DFT results

Crystal; Space group; Method; Remark; Energy relative to the P3m1 order [meV/atom]
MgZnO2; Cm; LDA; doubtful: it includes the strain energy of another functional's geometry; 0.532